First-principles data

crystal, symmetry, functional, ρ_calc [g/cm³], decomposition energy (negative if stable) [meV atom⁻¹], atomization energy per atom [eV atom⁻¹], Fermi-level density of states [per eV per atom]
CeY2Fe9, R-3m, DFT-r2SCAN, 7.16, 52, 4.48, 0.77